Simulation summary

crystal & case & functional & remark & initial-state Bader charge of Hf (no core hole) [e] & Bader charge on Hf in the core-hole state, including the charge of the hole [e] \\
\hline
a-HfO$_{2}$ with OH coverage of 6.7 nm⁻² & surface Hf atom (bonded to 6 O and H, and to Si of the adsorbate; 1.6 Å below the adsorbate-free surface's top heavy atom) beside intact adsorbed SiH2, adsorbate coverage of 0.84 per nm² & r2SCAN on r2SCAN+rVV10 geometries & one small patch, and a learned potential made the glass; at best metastable, as a reacted form is lower; a bond of the surface opens & 2.46 & 2.41 \\